Calculations on hexagonal NiMg2 in P6_222, No. 180 (under biaxial strain of +1.2% in the (11-20) plane) with PET-OMat-S (machine-learned potential) yield an energy relative to the unstrained structure of 1.854 meV/atom and a mean in-plane stress σ∥ (positive = tensile) of 1.448 GPa.
Calculations on GeSi2O6 in C2, No. 5 (+2% [001] uniaxial strain) with PET-OMAD-S (machine-learned potential) yield an energy relative to the unstrained structure of 1.464 meV/atom and a uniaxial stress (tension positive) of 1.765 GPa.